First-principles data

| Formula | Symmetry | Theory | Calculated bandgap energy [eV] |
|---|---|---|---|
| In3AsSe3 | #160 | HSE | 1.38 |